First-principles data

hybrid DFT (HSE06) predicts that BaZnH4 [F-43m] has a theoretical E_gap of 3.5 eV.

r²SCAN+D4 gives GaAlI2Cl2 [Cmcm, no. 63] a calculated density of 3.28 g cm⁻³.

r²SCAN+rVV10 predicts that orthorhombic WTe2 has a hyperbolic bandwidth of 0.00 eV, a chroma in the L*a*b* color space of 4, a CIELAB lightness of 68, a CIE a* of 1, a CIE b* of -4 and a solar absorptivity of a planar surface of 61 %.

r²SCAN+rVV10 gives TlSe-type InTe a hyperbolic bandwidth of 0.00 eV, a chroma in the L*a*b* color space of 6, a CIELAB lightness of 74, a CIE a* of -2, a CIE b* of -6 and a solar absorptivity of a planar surface of 58 %.

r²SCAN+rVV10 predicts that Cs2S2O5 [P21/m, no. 11] has a calculated density of 3.86 g cm⁻³, a ΔE vs. competing phases of 97 meV atom⁻¹ and a cohesive energy of 4.19 eV atom⁻¹.

r²SCAN, for the best-conducting or the mean polarisation predicts that TlGaSe [P-3m1, no. 164] (remark: above a zero of ε1 at 2.58 eV that is too damped to count) has an energy of the first plasmon for the polarisation of highest conductivity or averaged over polarisations of 13.96 eV.

r²SCAN, averaged at 300 K predicts that KZn4P3 [R-3m, no. 166] has a direction-averaged hole mass of 0.511 m_e.

DFT-LDA gives Li6Cu8Cd15 [R-3m] a ΔE_f of -0.1 eV atom⁻¹.